GAM predicts that K2AgOBr (P4/mmm) has a second-order elastic constant C33 of 93.49 GPa, a second-order elastic constant C44 of 10.44 GPa, a Poisson's ratio (Voigt–Reuss–Hill average) of 0.269, a longitudinal sound speed in the polycrystalline material of 3.576 km s⁻¹, an aggregate shear-wave velocity VS of 2.011 km s⁻¹ and a Debye temperature ΘD from the average sound velocity of 222.9 K.
GGA-PBEsol predicts that MgZr2ScN (#123) has a second-order elastic constant C33 of 205.0 GPa, a second-order elastic constant C44 of 82.04 GPa, a Poisson's ratio (Voigt–Reuss–Hill average) of 0.227, a longitudinal sound speed in the polycrystalline material of 6.841 km s⁻¹, an aggregate shear-wave velocity VS of 4.064 km s⁻¹ and a Debye temperature ΘD from the average sound velocity of 512.6 K.
GGA-PBEsol gives Sn3IrLa (#107) a second-order elastic constant C33 of 138.5 GPa, a second-order elastic constant C44 of 14.06 GPa, a polarization-averaged intraband plasma energy of 3.245 eV, an ωp (basal plane) of 3.135 eV, a bare c-axis plasma frequency ωp,c of 3.456 eV and a direction-averaged resistivity scaling figure of merit (ρ0λ) of 26.17 10⁻¹⁶ Ω m².
GGA-PBEsol gives SrCa2LaNi (P4/mmm) a second-order elastic constant C33 of 66.13 GPa, a second-order elastic constant C44 of 19.12 GPa, a Poisson's ratio (Voigt–Reuss–Hill average) of 0.252, a longitudinal sound speed in the polycrystalline material of 3.856 km s⁻¹, an aggregate shear-wave velocity VS of 2.221 km s⁻¹ and a Debye temperature ΘD from the average sound velocity of 225.2 K.
GGA-PBEsol gives FeTi4 (#87) a second-order elastic constant C33 of 239.6 GPa, a second-order elastic constant C44 of 48.36 GPa, a Poisson's ratio (Voigt–Reuss–Hill average) of 0.329, a longitudinal sound speed in the polycrystalline material of 6.160 km s⁻¹, an aggregate shear-wave velocity VS of 3.111 km s⁻¹ and a Debye temperature ΘD from the average sound velocity of 422.6 K.
GGA-PBEsol gives ordered Sn1.25Si0.75Pb (#156) a second-order elastic constant C33 of 74.78 GPa, a second-order elastic constant C44 of 16.31 GPa, a Poisson's ratio (Voigt–Reuss–Hill average) of 0.311, a longitudinal sound speed in the polycrystalline material of 3.233 km s⁻¹, an aggregate shear-wave velocity VS of 1.692 km s⁻¹ and a Debye temperature ΘD from the average sound velocity of 176.4 K.
GFN1-xTB (tight binding) predicts that SnSi11 (P-4m2) has a second-order elastic constant C33 of 125.1 GPa, a second-order elastic constant C44 of 48.44 GPa, a Poisson's ratio (Voigt–Reuss–Hill average) of 0.284, an empirically estimated Vickers hardness of 6.214 GPa, a longitudinal sound speed in the polycrystalline material of 7.236 km s⁻¹ and an aggregate shear-wave velocity VS of 3.972 km s⁻¹.
HSE gives In2GaLaO6 (#148) a second-order elastic constant C33 of 211.0 GPa, a second-order elastic constant C44 of 45.81 GPa, a Poisson's ratio (Voigt–Reuss–Hill average) of 0.304, a longitudinal sound speed in the polycrystalline material of 5.892 km s⁻¹, an aggregate shear-wave velocity VS of 3.129 km s⁻¹ and a Debye temperature ΘD from the average sound velocity of 429.0 K.
r²SCAN gives SnGeSi4 (#156) a second-order elastic constant C33 of 173.3 GPa, a second-order elastic constant C44 of 48.24 GPa, a Poisson's ratio (Voigt–Reuss–Hill average) of 0.231, an empirically estimated Vickers hardness of 7.764 GPa, a longitudinal sound speed in the polycrystalline material of 6.308 km s⁻¹ and an aggregate shear-wave velocity VS of 3.733 km s⁻¹.
GGA-PBEsol predicts that InHgKBr6 (#149) has a second-order elastic constant C33 of 11.17 GPa, a second-order elastic constant C44 of 5.09 GPa, a Poisson's ratio (Voigt–Reuss–Hill average) of 0.355, a longitudinal sound speed in the polycrystalline material of 2.073 km s⁻¹, an aggregate shear-wave velocity VS of 0.983 km s⁻¹ and a Debye temperature ΘD from the average sound velocity of 101.2 K.
GGA-PBEsol gives V4C2PS (P-6m2) a second-order elastic constant C33 of 372.2 GPa, a second-order elastic constant C44 of 185.9 GPa, a Poisson's ratio (Voigt–Reuss–Hill average) of 0.245, a longitudinal sound speed in the polycrystalline material of 8.711 km s⁻¹, an aggregate shear-wave velocity VS of 5.061 km s⁻¹ and a Debye temperature ΘD from the average sound velocity of 755.6 K.
GGA-PBEsol predicts that Al6Ti2Y (#191) has a second-order elastic constant C33 of 150.0 GPa, a second-order elastic constant C44 of 75.22 GPa, a Poisson's ratio (Voigt–Reuss–Hill average) of 0.227, a longitudinal sound speed in the polycrystalline material of 7.114 km s⁻¹, an aggregate shear-wave velocity VS of 4.228 km s⁻¹ and a Debye temperature ΘD from the average sound velocity of 539.0 K.
HSE predicts that Pt3YP (#99) has a second-order elastic constant C33 of 329.7 GPa, a second-order elastic constant C44 of 71.08 GPa, a Poisson's ratio (Voigt–Reuss–Hill average) of 0.312, a longitudinal sound speed in the polycrystalline material of 4.606 km s⁻¹, an aggregate shear-wave velocity VS of 2.406 km s⁻¹ and a Debye temperature ΘD from the average sound velocity of 310.3 K.
GGA-PBEsol predicts that SrCsH2F (#123) has a second-order elastic constant C33 of 96.69 GPa, a second-order elastic constant C44 of 14.31 GPa, a Poisson's ratio (Voigt–Reuss–Hill average) of 0.230, a longitudinal sound speed in the polycrystalline material of 3.687 km s⁻¹, an aggregate shear-wave velocity VS of 2.183 km s⁻¹ and a Debye temperature ΘD from the average sound velocity of 257.9 K.
GGA-PBEsol predicts that Mg2NbCu3 (P4/mmm) has a second-order elastic constant C33 of 131.4 GPa, a second-order elastic constant C44 of 83.89 GPa, a polarization-averaged intraband plasma energy of 5.766 eV, an ωp (basal plane) of 6.631 eV, a bare c-axis plasma frequency ωp,c of 3.431 eV and a direction-averaged resistivity scaling figure of merit (ρ0λ) of 10.58 10⁻¹⁶ Ω m².
GGA-PBEsol gives Al6Hf2Y (#191) a second-order elastic constant C33 of 160.4 GPa, a second-order elastic constant C44 of 87.62 GPa, a Poisson's ratio (Voigt–Reuss–Hill average) of 0.216, a longitudinal sound speed in the polycrystalline material of 5.714 km s⁻¹, an aggregate shear-wave velocity VS of 3.437 km s⁻¹ and a Debye temperature ΘD from the average sound velocity of 430.5 K.
GGA-PBEsol gives Rh3YP (#107) a second-order elastic constant C33 of 272.0 GPa, a second-order elastic constant C44 of 55.76 GPa, a polarization-averaged intraband plasma energy of 3.478 eV, an ωp (basal plane) of 3.463 eV, a bare c-axis plasma frequency ωp,c of 3.508 eV and a direction-averaged resistivity scaling figure of merit (ρ0λ) of 17.53 10⁻¹⁶ Ω m².
GGA-PBEsol predicts that InLa2Ge (#123) has a second-order elastic constant C33 of 84.77 GPa, a second-order elastic constant C44 of 29.39 GPa, a Poisson's ratio (Voigt–Reuss–Hill average) of 0.290, a longitudinal sound speed in the polycrystalline material of 3.753 km s⁻¹, an aggregate shear-wave velocity VS of 2.041 km s⁻¹ and a Debye temperature ΘD from the average sound velocity of 226.0 K.
GGA-PBEsol predicts that WPtCu (P4/nmm) has a second-order elastic constant C33 of 314.1 GPa, a second-order elastic constant C44 of 111.4 GPa, a polarization-averaged intraband plasma energy of 5.207 eV, an ωp (basal plane) of 5.820 eV, a bare c-axis plasma frequency ωp,c of 3.687 eV and a direction-averaged resistivity scaling figure of merit (ρ0λ) of 11.72 10⁻¹⁶ Ω m².
rVV10 gives VCu2Te4 (#111) a second-order elastic constant C33 of 33.21 GPa, a second-order elastic constant C44 of 5.18 GPa, a maximum zone-centre phonon frequency ω_max of the modelled cell of 298.3 cm-1 and a Poisson's ratio (Voigt–Reuss–Hill average) of 0.347.
GGA-PBEsol predicts that Al2PtSc6 (#189) has a second-order elastic constant C33 of 94.40 GPa, a second-order elastic constant C44 of 46.11 GPa, a Poisson's ratio (Voigt–Reuss–Hill average) of 0.284, a longitudinal sound speed in the polycrystalline material of 5.245 km s⁻¹, an aggregate shear-wave velocity VS of 2.880 km s⁻¹ and a Debye temperature ΘD from the average sound velocity of 347.3 K.
GGA-PBEsol gives TlSiO3 (#162) a second-order elastic constant C33 of 137.5 GPa, a second-order elastic constant C44 of 27.05 GPa, a Poisson's ratio (Voigt–Reuss–Hill average) of 0.332, a longitudinal sound speed in the polycrystalline material of 4.787 km s⁻¹, an aggregate shear-wave velocity VS of 2.399 km s⁻¹ and a Debye temperature ΘD from the average sound velocity of 327.5 K.
vdW-DF gives WPbF6 (#148) a second-order elastic constant C33 of 37.87 GPa, a second-order elastic constant C44 of 12.52 GPa, a Poisson's ratio (Voigt–Reuss–Hill average) of 0.389, a longitudinal sound speed in the polycrystalline material of 2.485 km s⁻¹, an aggregate shear-wave velocity VS of 1.058 km s⁻¹ and a Debye temperature ΘD from the average sound velocity of 137.9 K.
GGA-PBEsol gives ZnAl3Sr2 (#166) a second-order elastic constant C33 of 104.0 GPa, a second-order elastic constant C44 of 35.38 GPa, a polarization-averaged intraband plasma energy of 5.348 eV, an ωp (basal plane) of 5.507 eV, a bare c-axis plasma frequency ωp,c of 5.013 eV and a direction-averaged resistivity scaling figure of merit (ρ0λ) of 12.12 10⁻¹⁶ Ω m².